Mo (molybdenum) (Im-3m, #229), S–vacancy complex, S coordinated by 13 Mo
functional: DFT-r2SCAN
remark: not checked against measurements
binding energy of interstitial S to the vacancy (positive if they attract, without zero-point energy): 5.64 eV
binding energy of interstitial S to the vacancy (positive if they attract, with zero-point energy): 5.70 eV

IrAl (Pm-3m, #221), S bound to the Ir vacancy, S coordination: 8 Al + 1 Ir
functional: RPBE on rescaled r2SCAN geometries
remark: not checked against measurements; the real crystal is probably full of vacancies, unlike this ideal one; the small cell strains the interstitial, raising its energy
binding energy of interstitial S to the vacancy (positive if they attract, without zero-point energy): 3.33 eV
binding energy of interstitial S to the vacancy (positive if they attract, with zero-point energy from r2SCAN): 3.37 eV

RuAl (ruthenium aluminide) (Pm-3m, #221), S bound to the Ru vacancy, S with 7 Ru and 4 Al neighbors, one Al leaving its site to form the antisite Al_Ru
functional: DFT-r2SCAN
remark: not checked against measurements
binding energy of interstitial S to the vacancy (positive if they attract, without zero-point energy): 3.33 eV
binding energy of interstitial S to the vacancy (positive if they attract, with zero-point energy): 3.36 eV

CuAl2 (copper dialuminide) (I4/mcm, #140), S bound to the Cu vacancy, S coordinated by 5 Al and 1 Cu, one Al atom displaced from its own site onto the Cu sublattice
functional: DFT-r2SCAN
remark: not checked against measurements
binding energy of interstitial S to the vacancy (positive if they attract, without zero-point energy): 0.54 eV
binding energy of interstitial S to the vacancy (positive if they attract, with zero-point energy): 0.56 eV

RuSi (ruthenium monosilicide) (Pm-3m, #221), S bound to the Ru vacancy, S coordination: 6 Si + 2 Ru
functional: PBEsol on rescaled r2SCAN geometries
remark: not checked against measurements; the small cell strains the interstitial, raising its energy
binding energy of interstitial S to the vacancy (positive if they attract, without zero-point energy): 3.84 eV
binding energy of interstitial S to the vacancy (positive if they attract, with zero-point energy from r2SCAN): 3.86 eV

NiAl (nickel monoaluminide) (Pm-3m, #221), S bound to the Ni vacancy, S coordination: 8 Al + 6 Ni
functional: RPBE on rescaled r2SCAN geometries
remark: not checked against measurements
binding energy of interstitial S to the vacancy (positive if they attract, without zero-point energy): 2.39 eV
binding energy of interstitial S to the vacancy (positive if they attract, with zero-point energy from r2SCAN): 2.43 eV

TiSi2 (titanium disilicide) (Fddd, #70), S bound to the Si vacancy, S coordination: 5 Ti + 7 Si
functional: RPBE on rescaled r2SCAN geometries
remark: not checked against measurements
binding energy of interstitial S to the vacancy (positive if they attract, without zero-point energy): 4.81 eV
binding energy of interstitial S to the vacancy (positive if they attract, with zero-point energy from r2SCAN): 4.81 eV

TiAl (P4/mmm), S trapped at a vacancy of Al, S next to 8 Ti and 4 Al
functional: PBEsol on rescaled r2SCAN geometries
remark: not checked against measurements; run without spin, though r2SCAN would give the crystal moments
binding energy of interstitial S to the vacancy (positive if they attract, without zero-point energy): 3.00 eV
binding energy of interstitial S to the vacancy (positive if they attract, with zero-point energy from r2SCAN): 3.05 eV